When monoclinic K2Hg2SO3Cl4 (P21/m) is calculated with DFT-r2SCAN, the calculated widest band gap in the vicinity of the Fermi level is 2.698 eV and the calculated energy of the lowest unoccupied state relative to the highest occupied state is 2.698 eV.

Experimentally, undoped Sc2S3 (Fddd) has a band gap of 2.78 eV. When the V_Sc^{0} defect (site 2 of 2) in monoclinic Sc2S3 (C2/c) (30-atom host supercell) is calculated with DFT-HSE06, the calculated widest band gap in the vicinity of the Fermi level is 1.409 eV, the calculated energy of the lowest unoccupied state relative to the highest occupied state is 0.000 eV, the total spin moment per cell is 2.999 μ_B and the highest spin magnetic moment among all atomic sites is 0.421 μ_B.

When a neutral Br vacancy (site 2 of 2) in KNaSr2Br6 (R3) (30-atom cell) is calculated with DFT-HSE06, the calculated widest band gap in the vicinity of the Fermi level is 4.031 eV, the calculated energy of the lowest unoccupied state relative to the highest occupied state is 0.615 eV, the total spin moment per cell is 1 μ_B and the highest spin magnetic moment among all atomic sites is 0.054 μ_B.

We ran DFT-PBEsol on the (100) face of tetragonal LaCoGeN (P4/nmm) (7.6 Å slab) and found that its mean density of states in a window of roughly ±0.2 eV centred on EF is 0.508 states/eV per atom.

We ran SevenNet-l3i5 (machine-learned potential) on the Mg_Ag defect in tetragonal Ba5Ag (P4/mmm) (substituted fraction x = 1/4) and found that its substitutional energy is 0.6 eV.

When the (10-10) face of hexagonal MgScCu2 (P63/mmc) (7.6 Å slab) is calculated with DFT-PBEsol, the mean density of states in a window of roughly ±0.2 eV centred on EF is 0.715 states/eV per atom.

We ran DFT-r2SCAN on the (11-20) face of trigonal In3Cu2Co2Sb3 (P3m1) (4.1 Å slab) and found that its WF is 4.3 eV.

When the Vac_V^{0} defect (site 1 of 5) in orthorhombic V12Al3Sn (Pmmm) (32-atom simulation cell, with respect to the elemental phases) is calculated with r2SCAN+SOC (remark: doubtful: it includes the strain energy of another functional's geometry), the E_form is 2.6 eV.